First-principles data

According to r2SCAN+rVV10, a bilayer of α-In2Se3 (fourfold side up) on α-In2Se3 (fourfold side down) midway between AbBcA BaCcB and AbBcA CbAaC stacking (layers pressed together at 0.5 GPa, registry given from bottom to top, anions as capital letters) (remark: not checked against measurements; a layer's own planes slip at some shifts, so it may keep its form only by symmetry) has an energy (enthalpy) relative to AbBcA BaCcB stacking of 27.97 meV per unit cell and an interlayer spacing between the facing atomic planes of 3.105 Å.